Computed values

Task: estimate the ωB97M-V//ωB97X-D3(BJ) result for anion bond dissociation (IrCl⁻ → Cl + Ir⁻, gas phase) (remark: not checked against measurements; unsure, as CCSD(T) disagrees; includes a large, rough spin-orbit shift; a ground state's spin is unsure).
Answer: dissociation energy at 0 K 3.97 eV

Task: estimate the ωB97M-V//ωB97X-D3(BJ) result for the gas-phase dissociation SiCl2(NHMe2)⁻ (in loosely held pieces) → SiCl(NHMe2) + Cl⁻ (remark: not checked against measurements).
Answer: dissociation energy at 0 K 1.23 eV